Simulation summary

[r2SCAN+rVV10] Pca2₁ ZrO2 with 3.12% Ca on cation sites, compensated by vacancies on 1.56% of O sites, biaxially strained (+2%) (111) film, single Zr31CaO63 SQS, coherent polarization reversal, O-crossing path through Pbcm (cation planes traversed): volume per cation site at the transition state = 34.26 Å^3, calculated band gap Eg (at the transition state) = 3.86 eV
[B2GP-PLYP-D3(BJ)//ωB97X-D3(BJ)] gas-phase DI channel e⁻ + CoF2Cl → 2e⁻ + CoF2⁺ + Cl (remark: not checked against measurements): thermochemical onset at 0 K = 13.04 eV
[RPBE] C49 titanium disilicide (remark: not checked against measurements): G/A (ballistic) across (001) = 0.357 ×10¹⁵ S/m², G/A (ballistic) across (100) = 0.346 ×10¹⁵ S/m², G/A (ballistic) across (010) = 0.215 ×10¹⁵ S/m², G/A (ballistic) across (110) = 0.341 ×10¹⁵ S/m², G/A (ballistic) across (101) = 0.362 ×10¹⁵ S/m², G/A (ballistic) across (011) = 0.352 ×10¹⁵ S/m²
[scalar-relativistic ωB97M-V] two-atom system of uncharged Ba and Bi in free space, lowest electronic state found, relative to the separated-atom limit (remark: not checked against measurements): interatomic potential energy U(r) at r = 0.9 Å = 628.0 eV, interatomic potential energy U(r) at r = 1 Å = 404.1 eV, interatomic potential energy U(r) at r = 1.1 Å = 266.7 eV
[transition-state theory on r2SCAN+rVV10] amorphous Ta2O5 with 4.7 OH per 100 Å² of surface, MoCl5 adsorbed on a full inhibitor layer of acetic acid (bound by AcOH + OH* → C2H3O2* + H2O; 3.9 per nm²), less one molecule per cell,, 1.27 nm² surface unit cell, gas-phase pressure of 10 Pa (remark: not checked against measurements; one patch of a glass that a learned potential made; the slab has a lower form; with estimated vibrations): log10(θ) at adsorption-desorption equilibrium for the intact molecule, 400 °C, reactions ignored = -0.4
[PBE0-D3(BJ)//ωB97X-D3(BJ)] reaction PClBr2(g) + e⁻ → PBr2⁺(g) + Cl⁻(g) + e⁻ (remark: not checked against measurements): thermochemical onset at 0 K = 8.15 eV
[rev-vdW-DF2] IrI adsorbed on IrAl(110) exposing both Al and Ir atoms: minimum adsorbate–surface Ir–Al distance = 2.36 Å, d_min(Ir_ads-Ir_surf) = 2.64 Å, length of the Ir–I bond in the adsorbed state = 2.51 Å
[HSE06 ΔSCF on r2SCAN geometries] β-silicon nitride, oxygen at the nitrogen position complexed with germanium at the silicon position, charge +1, on the N site with 3 Si at 1.73 Å, atom: O with 2 Si at 1.76 to 1.77 Å and 1 Ge at 1.93 Å, part of the defect (remark: such values missed their lab check): O 1s core-level binding energy shift relative to substitutional O on the N site in charge state +1 = -0.30 eV
[rev-vdW-DF2] WO2Cl2* + Si* -> WO2Cl* + SiCl* on W (110): W-Cl bond length in the transition state (breaking bond) = 2.90 Å, TS Cl···Si distance (bond formation) = 2.29 Å, abs(ν_imag) at the TS, rigid slab = 89 cm-1, net atomic Bader charges summed over the adsorbate in the transition state = -1.44 e, ΔZPE‡ (forward) = 0.00 eV
[transition-state theory on RPBE with PBEsol's prefactor] Cu adatom on a pseudomorphic monolayer of Rh on Cu(111) (remark: not checked against measurements; the program warned about an electronic state; the added element's arrangement is assumed; only a scale, as the barrier is under 3 kT): k_hop per path along the easiest direction (T = 100 °C) = 1.8e+11 s⁻¹, k_hop per path along the easiest direction (T = 250 °C) = 3.5e+11 s⁻¹, k_hop per path along the easiest direction (T = 400 °C) = 5.2e+11 s⁻¹
[HSE06 ΔSCF on r2SCAN+rVV10 geometries] hydroxylated (0001) surface of α-Al2O3 with a bridging OH density of 15.3 nm⁻², surface O atom (bonded to 2 Al, and to Si of the adsorbate; accepting an H bond from O; 0.2 Å above the adsorbate-free surface's top heavy atom) beside the adsorbed product of the step O-H* + Si(nPr)Cl3 → O-Si(nPr)Cl2* + HCl, at a coverage of 0.73/nm² (remark: its lab check passed, but had no case like this; the product may have lower forms): EB(O 1s) (adsorbate-free surface E_vac = 0, calibrated to one experimental line) = 535.15 eV, O 1s binding energy shift relative to the substrate peak = 0.99 eV
[ωB97X-D3(BJ)] gaseous FeI⁺, quintet, cation of: iron monoiodide: Fe Hirshfeld charge = 0.86 e, I Hirshfeld charge = 0.14 e, Hirshfeld ρs(Fe) = 3.67, Hirshfeld ρs(I) = 0.33